Simulation summary

At the r2SCAN+rVV10 level, an isolated Pd adatom on Rh(100) (remark: this method missed its lab check on metal adatoms; the program warned about an electronic state) shows an adsorption energy from the free atom (negative if bound) of -4.269 eV.

According to r²SCAN, a Ga atom (bonded to 4 O; to 5 O without the defect; 2.90 Å from the defect) at interstitial H (charge -1; as H on metal; nearest metals In at 1.7 Å, Ga at 2.3 Å, Ga at 2.7 Å, Ga at 2.9 Å and Ga at 3.0 Å) in amorphous In-Ga oxide (In:Ga = 1:5) (remark: not checked against measurements; a learned potential made the glass; usually not the lowest form at this charge; includes a lasting rearrangement of the glass; without the cell's charged background, about 0.2 eV higher per unit of positive charge; with the core hole its sign may differ) has an initial-state Ga 1s binding-energy shift (relative to its element's mean in the defect-free film) of -0.01 eV and an initial-state Ga 1s binding-energy shift (relative to the same atom without the defect) of 0.06 eV.

According to rev-vdW-DF2//r2SCAN+rVV10, InMe3 adsorbed on α-quartz SiO2(10-10) with 7.6 vicinal silanols per nm² (coverage 0.76 per nm², intact) (remark: the same calculation in r2SCAN+rVV10 missed its lab check) has an adsorption energy (negative if bound) of -0.60 eV.

According to HSE, the C$_\text{B}$–O$_\text{N}$ pair in zinc-blende boron nitride (in its lowest form at each charge) (remark: not checked against measurements) has a transition level above the valence band top at a hydrostatic volume change of +1.5% (0/-1) of 5.583 eV, a transition level above the valence band top at +2% biaxial strain in the (001) plane in the most favourable orientation (0/-1) of 5.020 eV, a transition level above the valence band top at -1% strain under uniaxial stress along [110] in the most favourable orientation (0/-1) of 5.691 eV and a transition level above the valence band top at +1% strain under uniaxial stress along [110] in the most favourable orientation (0/-1) of 5.587 eV.